DFT results

- Ba2BiSbO6 (C2/m), (010) surface, 9.0 Å film: BEEF-vdW valence band maximum below the vacuum level 5.12 eV
- Ag2AsSe3 (Imm2, no. 44), (100) slab, 9.1 Å film: DFT-r2SCAN avg. NN distance rNN 2.427 Å, slab thickness between the outermost nuclei 7.642 Å, shortest interatomic distance d_min 2.296 Å
- Zr8Ga3Co (P422, no. 89): TM atomic volume 19.6 Å³/atom
- AgSbSe (Pnma, no. 62), (010) slab, 6.4 Å film: HISS+SOC valence band maximum below the vacuum level 5.53 eV
- Pd2Te3 (R-3m, no. 166), Pd(i)⁰ center, 35-atom cell: r2SCAN+D3(BJ) near-Fermi-level density of states (DOS, window half-width ≈ 0.4 eV) 0.502 states/eV per atom
- Ta4WC2N3 (P3m1), neutral Ta vacancy (site 2 of 4), 40-atom cell: DFT-PBEsol near-Fermi-level density of states (DOS, window half-width ≈ 0.4 eV) 0.243 states/eV per atom
- Y8RuCu2 (C2/m): SG4 calculated E_gap 0.00 eV
- BaMnF4 (Cmc21, no. 36), (010) slab, 7.5 Å film: DFT-PBEsol (remark: not the ground state) calculated E_gap 1.94 eV
- LuHCl (R-3m, no. 166): r2SCAN+D3(BJ) ΔHf -1.62 eV/atom
- U2Cu4As5 (I4/mmm, no. 139): DFT-PBEsol cell parameter a 3.938 Å, unit-cell parameter c 23.82 Å, density ρ 9.933 g/cc, avg. NN distance rNN 2.584 Å, shortest interatomic distance d_min 2.405 Å
- Pb5SSe2Te2 (I4mm), (010) surface, 9.3 Å film: DFT-HSE06 surface energy per unit area 0.18 J/m²
- YHfZn2 (P4/mmm, no. 123), Li(Zn) center, 1 in 16: GAM (remark: doubtful: it includes the strain energy of another functional's geometry) substitutional energy 1.07 eV
- CsTlTcFCl5 (Imm2, no. 44): mBEEF (remark: doubtful: it includes the strain energy of another functional's geometry) Cs2TcFCl5–Tl2TcFCl5 mixing energy (I4mm endmembers as reference) 7.753 meV/atom
- GdAl3C3 (P63/mmc, no. 194), C(Al)⁰ center (4-fold site), 42-atom cell: DFT-PBEsol near-Fermi-level density of states (DOS, window half-width ≈ 0.4 eV) 0.090 states/eV per atom, spin polarisation near the Fermi level 10.94 %, net spin magnetic moment per cell 42.46 μ_B, largest atomic spin magnetic moment 6.920 μ_B
- MgCoGe (P4/nmm, no. 129), Rh(Co) center, 1 in 8: DFT-PBEsol near-Fermi-level density of states (DOS, window half-width ≈ 0.4 eV) 0.585 states/eV per atom
- YPd5Sn (P4/mmm, no. 123): rMS-RPBEl near-Fermi-level density of states (DOS, window half-width ≈ 0.4 eV) 0.237 states/eV per atom
- TaV2Mn3 (P4/mmm, no. 123): DFT-PBEsol bulk modulus B0 258 GPa
- CoNi2Sn4 (C2/m), (110) surface, 11.3 Å film: DFT-PBEsol vacuum work function 4.48 eV
- Ca2LaNbO6 (R3, no. 146), S(O) center (next to 2 Ca, 1 La and 1 Nb), 1 in 18: rSCAN (remark: doubtful: it includes the strain energy of another functional's geometry) substitutional energy 3.11 eV
- Nb2MoSe2Te4 (P3m1, no. 156): DFT (LDA) near-Fermi-level density of states (DOS, window half-width ≈ 0.4 eV) 0.648 states/eV per atom
- Sc2PdSi2, (100) film, about 13 Å thick (on the ordered crystal's own axes), with Lu for the outermost Sc: rev-vdW-DF2 vacuum work function 3.48 eV
- Ta5Rh4Pd (P4/mmm): HSE03 near-Fermi-level density of states (DOS, window half-width ≈ 0.2 eV) 0.661 states/eV per atom
- Hf5TaW2C8 (P2/m, no. 10): MACE-MPA-0 (machine-learned potential) bulk modulus B0 331 GPa
- Fe3Ni (R-3m, no. 166), (0001) slab, 4.0 Å film: DFT-PBEsol magnetic moment 2.27 μB/atom